Computed values

Within PBEsol+D3, Cu2CdSiS2Se2 [Fmm2] is found to have a B0 of 83 GPa.

AuZn2Al6 intermetallic [#189] was studied in MACE-MPA-0 (machine-learned potential), where its B0 equals 73 GPa.

As2Ba2OSr2 [#139] was studied in r2SCAN meta-GGA, where its B0 equals 47 GPa.

double perovskite Ba2MgMoO6 was studied in DFT (PBEsol), where its B0 equals 135 GPa.